Computed values

1. zinc-blende SiGe, manganese-for-silicon substitution, an ordered alloy, charge +1, spin 1, about Td symmetry, nucleus: Si with 4 Ge at 2.40 Å, 5.55 Å from the atom with the most spin, mean of 6 alike: HSE06 (remark: may be spin-contaminated; the isotropic part lacks core polarization) principal ²⁹Si hyperfine value (smallest in size) -0.37 MHz, principal ²⁹Si hyperfine value (middle in size) -0.44 MHz, principal ²⁹Si hyperfine value (largest in size) -1.15 MHz